Compound  Method  Remark  Result
Pmc2₁ AlInN₂(100) [wurtzite (11-20)]/C2/m Gd₃BiO₃(100) interface  r2SCAN+rVV10 with HSE06 band edges  4f levels left out  valence offset (film less substrate) -3.12 eV; conduction offset (film less substrate) -1.22 eV
F-43m InSb(111)A on R-3m Sr3V2O8(0001)  r2SCAN+rVV10 with HSE06 band edges  -  valence offset (film less substrate) 3.27 eV; conduction offset (film less substrate) -1.87 eV
Fd3̄m MgAl₂O₄(100)/P2₁/c NdS₂(100) interface  r2SCAN+rVV10 with HSE06 band edges  4f levels left out  valence offset (film less substrate) -2.68 eV; conduction offset (film less substrate) 3.57 eV
I4̄2d CdSnAs₂(110)/F4̄3m CdSe(110) interface  r2SCAN+rVV10 with HSE06 band edges  not checked against measurements  valence offset (film less substrate) 0.84 eV; conduction offset (film less substrate) -0.36 eV
Fm-3m Xe(100) on P-4m2 HgCdTe2(001) [zincblende (100)]  r2SCAN+rVV10 with HSE06 band edges  -  valence offset (film less substrate) -2.97 eV; conduction offset (film less substrate) 3.56 eV
P3̄1m BaSb₂O₆(112̄0)/Cmce LaOS(201) interface  r2SCAN+rVV10 with HSE06 band edges  -  valence offset (film less substrate) -3.45 eV; conduction offset (film less substrate) -1.10 eV
P6₃/mmc BN(0001)/C2/c Nb₂O₅(001) interface  r2SCAN+rVV10 with HSE06 band edges  -  valence offset (film less substrate) 2.49 eV; conduction offset (film less substrate) 3.90 eV
F4̄3m InSb(110)/F4̄3m BeSe(110) interface  r2SCAN+rVV10 with HSE06 band edges  -  valence offset (film less substrate) 1.78 eV; conduction offset (film less substrate) -1.47 eV
P2₁/m ZrSe₃(001)/Cmcm AgCuS(010) interface  r2SCAN+rVV10 with HSE06 band edges  -  valence offset (film less substrate) -0.20 eV; conduction offset (film less substrate) -0.38 eV
Cmcm BaZnOS(010)/Pbca ZnSb(001) interface  r2SCAN+rVV10 with HSE06 band edges  -  valence offset (film less substrate) -2.30 eV; conduction offset (film less substrate) 0.42 eV
P4/nmm BaHBr(001)/P4̄m2 AlInAs₂(100) [zincblende (110)] interface  r2SCAN+rVV10 with HSE06 band edges  -  valence offset (film less substrate) -1.11 eV; conduction offset (film less substrate) 1.57 eV
P4₂/nmc HfO₂(100)/Pbcn Rh₂S₃(010) interface  r2SCAN+rVV10 with HSE06 band edges  -  valence offset (film less substrate) -0.89 eV; conduction offset (film less substrate) 4.27 eV
Fm3̄m K₂O(111)/Cmc2₁ Ag₅SbS₄(010) interface  r2SCAN+rVV10 with HSE06 band edges  -  valence offset (film less substrate) 0.83 eV; conduction offset (film less substrate) 2.57 eV
P4̄m2 InGaAs₂(112) [zincblende (110)]/I4̄2d ZnGeAs₂(110) interface, lattice match 2  r2SCAN+rVV10  not checked against measurements  valence offset (film less substrate) 0.00 eV; conduction offset (film less substrate) -0.36 eV
I4̄2d CuAlTe₂(103)/I4̄2d AgInS₂(103) interface  r2SCAN+rVV10  not checked against measurements  valence offset (film less substrate) 0.89 eV; conduction offset (film less substrate) 1.66 eV
P4̄m2 Si₃Ge(210) [diamond structure (310)]/I4mm Pb₂ZrTiO₆(100) [perovskite (110)] interface  r2SCAN+rVV10 with HSE06 band edges  -  valence offset (film less substrate) 3.16 eV